First-principles data

At the DFT-PBE level, Bi4Sb4Te3Se3 (space group Cm) shows an energy of mixing from Bi8Te3Se3 and Sb8Te3Se3 in the C2/m structure of 2.635 meV/atom.